Simulation summary

formula, space group, method, magnetic moment per atom [μB/atom]
monoclinic Ba2SrTeO6, C2/m, DFT (r2SCAN), 0.00
BaCuScTe3, Cmcm, r²SCAN+rVV10, 0.00